Formula & Space group & Case & Method & Remark & Result \\
\hline
Sr3NiPtO6 & R-3c & - & r²SCAN+U & - & μ0M 0.16 T \\
BaNiGe & Pnma & - & r²SCAN & - & high-energy cut-off of the phonon spectrum 39 meV \\
molybdenum trioxide & Pc & holes & HSE06 + SOC & - & Seebeck coefficient at 600 K and a carrier concentration of 1e+18 cm⁻³ 828 μV/K; Seebeck coefficient at 600 K and a carrier concentration of 1e+19 cm⁻³ 630 μV/K; Seebeck coefficient at 600 K and a carrier concentration of 1e+20 cm⁻³ 432 μV/K; Seebeck coefficient at 600 K and a carrier concentration of 1e+21 cm⁻³ 240 μV/K \\
SrMoF7 & P2_1 & - & r²SCAN+U and HSE06 & signs depend on the cell's orientation & piezoelectric stress coefficient e14 -0.14 C/m²; piezoelectric stress coefficient e16 0.01 C/m²; piezoelectric stress coefficient e21 0.09 C/m²; piezoelectric stress coefficient e22 -0.05 C/m²; piezoelectric stress coefficient e23 -0.09 C/m²; piezoelectric stress coefficient e25 -0.06 C/m² \\